Calculated properties

When the Cl–O complex (Cl_S–O_S) in 2H-MoS2 in P6_3/mmc is calculated with HSE06 (remark: shallow levels aren't counted), the highest stable charge state is 1 e and the most negative stable charge state is 0 e. We ran r2SCAN with HSE06 band edges on a vacancy on the O sublattice (V_O) in kyawthuite (BiSbO4) in C2/c (8f (0.1, 0.09, 0.96), growth conditions giving the lowest defect formation energy) (remark: further charges may be stable) and found that its ΔE_f(q = +2) with the Fermi energy at the VBM is -3.54 eV, its ΔE_f(q = +1) with the Fermi energy at the VBM is -1.05 eV, its ΔE_f(q = 0) with the Fermi energy at the VBM is 1.32 eV, its ΔE_f(q = -1) with the Fermi energy at the VBM is 5.11 eV and its ΔE_f(q = -2) with the Fermi energy at the VBM is 8.93 eV. When Ca1 O4 V2 in P2_1/m is calculated with r2SCAN+U, the magnetic moment is 0.00 Bohr magnetons per atom. We ran r2SCAN on the (110) surface plane of B2 Fe1 Mo2 in P4/mbm (B termination above Mo2B2) and found that its work function Φ is 4.95 eV.